First-principles data

elemental selenium (Se) (Pbam), Cl<sub>Se</sub>, 1/32 substitution
functional: RPBE
remark: doubtful
electronic DOS in a window of about ±0.4 eV centered on the Fermi energy: 0.442 states/eV per atom

iridium ditelluride (IrTe<sub>2</sub>) (C2/m), Al<sub>Ir</sub>, 12.5% Al-doped, under +0.75% (11-20) epitaxial strain
functional: PBE+D3(BJ)
electronic DOS in a window of about ±0.4 eV centered on the Fermi energy: 0.521 states/eV per atom

MgFeF<sub>4</sub> (Cmmm), (100) surface, slab thickness = 10.0 Å
functional: WC
maximum atom-resolved spin moment: 3.615 μ_B

AlBN<sub>2</sub>, slab model of the (11-20) surface, t<sub>film</sub> ≈ 7 Å, surface ∥ parent {110}_cubic, outermost Al → As
functional: PBEsol
valence band maximum below the vacuum level: 5.61 eV

WC-type NbN (P-6m2), (11-20) surface, 4.4 Å film
functional: PBE
mean NN distance: 2.117 Å
slab thickness between the outermost nuclei: 2.778 Å
shortest interatomic distance d<sub>min</sub>: 2.072 Å

Ga6TeSe2S3, sheet
functional: PBEsol
remark: doubtful: the cell and its end members may not have kept one structure
enthalpy of mixing from the two-dimensional end members Ga<sub>2</sub>TeS and Ga<sub>2</sub>SeS of the same structure type: -2.749 meV per atom

elemental potassium (K) (Im-3m), (110) surface, slab thickness = 3.7 Å
functional: PBEsol
electronic DOS in a window of about ±0.2 eV centered on the Fermi energy: 0.746 states/eV per atom

B6N3AsP2 (P31m)
functional: PET-OMAD-S (machine-learned potential)
formation energy: -0.22 eV atom⁻¹

molybdenum diphosphide (MoP<sub>2</sub>) (Cmc2<sub>1</sub>), (010) surface, slab thickness = 22.5 Å
functional: WC
electronic DOS in a window of about ±0.2 eV centered on the Fermi energy: 0.223 states/eV per atom

MnAl<sub>12</sub> (Im-3), (001) surface, slab thickness = 11.1 Å
functional: PBEsol
E<sub>vac</sub> − E<sub>F</sub>: 4.03 eV

SnGeSi6 (Amm2)
functional: mBJ
computed electronic band gap: 0.48 eV

Sc9Al9S2N16 (P31m), far pair
functional: MACE-MPA-0 (machine-learned potential)
pair interaction energy E<sub>int</sub> (negative values indicate attraction): -0.560 eV